1. alpha-Al2O3 (No. 167), point defect Cr(Al), net spin moment: 1 μB for charge +2, 2 μB for charge +1: DD-r²SCAN generalised configuration coordinate offset ΔQ between the +2 and +1 charge states 1.41 amu^½ Å, largest atom displacement on changing charge state, +2/+1 0.17 Å